Simulation summary

| Formula | Symmetry | experiment | Theory | Remark | Result |
|---|---|---|---|---|---|
| (105)-oriented tetragonal Sr<sub>4</sub>BiSe<sub>2</sub>I surface | I4/mmm, no. 139 | - | r2SCAN | perhaps lowered by a distortion | surface energy γ 0.41 J m⁻² |
| orthorhombic MgCdAs<sub>4</sub> | F222, no. 22 | - | r2SCAN | - | r2SCAN-calculated ε<sub>inf</sub> 10.45 |
| hexagonal dysprosium orthogallate | P6<sub>3</sub>cm, no. 185 | - | r2SCAN | - | calculated density 7.59 g/cc; E<sub>hull</sub> (compound itself excluded from the hull) 39 meV per atom |
| orthorhombic Zr<sub>2</sub>NiAlSi<sub>3</sub>Te<sub>2</sub> | C222<sub>1</sub>, no. 20 | - | r2SCAN | - | calculated density 5.81 g/cc; E<sub>coh</sub> per atom 4.95 eV per atom; Fermi-level density of states 0.247 per eV per atom |
| orthorhombic KPbCl<sub>3</sub> | Pnma, no. 62 | - | r2SCAN+rVV10 | - | heat of formation -1.78 eV per atom |
| trigonal Cs<sub>5</sub>La<sub>6</sub>CuSe<sub>12</sub> | P321, no. 150 | - | r2SCAN+rVV10 | - | compression modulus 26 GPa |
| orthorhombic RbSb | P2<sub>1</sub>2<sub>1</sub>2<sub>1</sub>, no. 19 | band gap 0.88 eV | HSE06 | - | computed bandgap 1.13 eV |
| (100)-oriented orthorhombic Zn<sub>3</sub>MoN<sub>4</sub> surface | Pnma, no. 62 | - | the study of adsorption in HSE06+D4 (starting from r2SCAN's structures) | - | H adsorption energy (HSE06+D4) 0.09 eV |